DFT results

DFT (r2SCAN) run on Ti2RuIr (Fm-3m) finished: DOS at the Fermi level = 0.95 per eV per atom
r2SCAN+rVV10 run on C14H18F2N6O6 (P-1) finished: principal EFG component V_zz at the F site = 28.3 ×10²¹ V/m², (V_xx − V_yy)/V_zz at the F site = 0.07